When a (110) film of Cr4Al (about 9 Å thick ({310} on the underlying cubic axes), with Mo for the outermost Cr) is calculated with DFT (PBEsol), the DOS near E_F (about ±0.2 eV) is 0.808 states/eV per atom. When hexagonal ScAuIn(10-10) surface [No. 194] (4.1 Å thick) is calculated with DFT (PBEsol), the DOS near E_F (about ±0.2 eV) is 0.612 states/eV per atom. We ran r2SCAN meta-GGA on trigonal Ta2CSeTe [No. 156] and found that its DOS near E_F (about ±0.2 eV) is 0.195 states/eV per atom. When tetragonal CaHf2Ir2(100) surface [No. 139] (4.4 Å thick) is calculated with EV93 (remark: doubtful), the DOS near E_F (about ±0.2 eV) is 0.952 states/eV per atom.